First-principles data

[r²SCAN] thortveitite-type yttrium pyrosilicate: mh at 31° to [100] = 1.8 m₀, hole effective mass along the b axis = 5.2 m₀, m* of holes at 31° from the normal to (001) = 5.3 m₀
[r²SCAN] rubidium potassium cadmium hydride RbK2CdH5 [I4/mcm, #140]: basal-plane hole effective mass = 4.3 m₀, c-axis hole mass mh,c = 1.2 m₀
[r²SCAN] terbium oxytelluride (Tb2O2Te) [I4/mmm, #139]: basal-plane hole effective mass = 0.32 m₀, c-axis hole mass mh,c = 4.6 m₀
[r²SCAN] sodium barium bismuth oxide NaBa3BiO6 [R-3c, #167]: basal-plane hole effective mass = 3.8 m₀, c-axis hole mass mh,c = 2.2 m₀
[r²SCAN] sodium barium scandium fluoride NaBaScF6 [P-31c, #163]: basal-plane hole effective mass = 18 m₀, c-axis hole mass mh,c = 11 m₀
[r2SCAN+rVV10] CuMg2InSe4 [Cm]: hole effective mass along the b axis = 0.33 m₀, c-axis hole mass mh,c = 2.8 m₀, mh* normal to the bc plane = 44 m₀
[r2SCAN+rVV10] RbBaBr3 [Pnma]: m*h,a = 1.6 m₀, hole effective mass along the b axis = 4.9 m₀, c-axis hole mass mh,c = 12 m₀
[r²SCAN] barium thulium neptunium oxide BaTmNpO6 [P-31c, #163]: basal-plane hole effective mass = 5.7 m₀, c-axis hole mass mh,c = 3.0 m₀
[r²SCAN] TlAl(CO3)2 [R-3, #148]: basal-plane hole effective mass = 2.1 m₀, c-axis hole mass mh,c = 1.9 m₀
[r²SCAN] calcium copper fluoride CaCuF4 [I41/a, #88]: basal-plane hole effective mass = 41 m₀
[r2SCAN+U] TlMg4Mn6O15 [R32]: basal-plane hole effective mass = 0.98 m₀, c-axis hole mass mh,c = 0.86 m₀
[r2SCAN+U+rVV10] rubidium manganese gold chloride RbMnAuCl6 [C2, #5]: m* of holes at 17° from the normal to (001) = 15 m₀, hole effective mass along the b axis = 30 m₀
[r2SCAN+U] Mg2FeTaO6 [R3]: basal-plane hole effective mass = 3.7 m₀, c-axis hole mass mh,c = 7.3 m₀
[r2SCAN+rVV10] C5H8N10 [P21, #4]: c-axis hole mass mh,c = 32 m₀
[r2SCAN+rVV10] C12H19N3O5 [C2, #5]: hole effective mass along the b axis = 4.8 m₀, m* of holes at 12° from the normal to (001) = 31 m₀
[r2SCAN+U+rVV10] Rb2MoOCl5 [I4mm, #107]: basal-plane hole effective mass = 3.9 m₀, c-axis hole mass mh,c = 4.8 m₀
[r²SCAN] Li2MnPoO6 [Pnn2]: c-axis hole mass mh,c = 5.0 m₀, hole effective mass along the b axis = 10 m₀, m*h,a = 15 m₀
[r2SCAN+U] NdMnO3 [Pnma]: hole effective mass along the b axis = 2.0 m₀, m*h,a = 2.4 m₀, c-axis hole mass mh,c = 2.8 m₀
[r2SCAN+rVV10] C7H8N2O4 [P-1, #2]: mh at 14° to [100] = 2.0 m₀, effective mass of holes at an angle of 16° to [1−1−1] = 12 m₀, effective mass of holes at an angle of 2° to [01−1] = 16 m₀
[r²SCAN] gadolinium lutetium vanadium oxide GdLuV2O8 [I-4m2, #119]: basal-plane hole effective mass = 4.5 m₀, c-axis hole mass mh,c = 8.0 m₀
[r2SCAN+rVV10] BaMg2Bi2 intermetallic [P-3m1, #164]: basal-plane hole effective mass = 0.35 m₀, c-axis hole mass mh,c = 0.60 m₀
[r²SCAN] Cs2TlGa3F12 [R-3m]: basal-plane hole effective mass = 7.8 m₀, c-axis hole mass mh,c = 49 m₀
[r²SCAN] silver yttrium molybdate (YAgMo2O8) [P-1, #2]: mh at 13° to the (100) plane normal = 1.1 m₀, m* of holes at 18° from the c-axis = 2.1 m₀, effective mass of holes at an angle of 24° to [011] = 32 m₀
[r²SCAN] niobium dioxide (NbO2) [P21/c, #14]: mh at 23° to [100] = 1.9 m₀, m* of holes at 23° from the normal to (001) = 7.2 m₀, hole effective mass along the b axis = 10 m₀